Computed values

r2SCAN run on Ta₂Nb₄As₃P₃ (C2), neutral P antisite on the Nb site (site 3 of 3), 36-atom cell finished: mean radial displacement of the defect's first coordination shell (positive outward) = -0.003 Å, largest host-atom relaxation distance = 0.109 Å
r2SCAN run on pyrite-type palladium pernitride (Pa3̄), neutral N-site vacancy, 48-atom cell finished: mean radial displacement of the defect's first coordination shell (positive outward) = 0.079 Å, largest host-atom relaxation distance = 0.143 Å